Task: estimate the r2SCAN meta-GGA result for an O atom (bonded to 3 Ga; 3.43 Å from the defect) at interstitial H (charge -1; as a hydroxyl; nearest metals Ga at 2.4 Å, Zn at 2.5 Å, Zn at 2.5 Å, Ga at 2.6 Å and Ga at 2.7 Å) in amorphous gallium zinc oxide with an atomic Ga:Zn ratio of 5:1 (remark: not checked against measurements; a learned potential made the glass; metals trap two of the electrons; includes a lasting rearrangement of the glass; without the cell's charged background, about 0.2 eV higher per unit of positive charge; with the core hole its sign may differ).
Answer: O 1s BE shift (initial state only) vs. mean O BE of the defect-free film 0.09 eV and ΔE_B(O 1s, initial state) with respect to the same site in the defect-free cell -0.42 eV